Calculated properties

When NbPt3 (Pmmn) is calculated with LDA, the density of states within about 0.2 eV of the Fermi level is 0.611 states/eV per atom.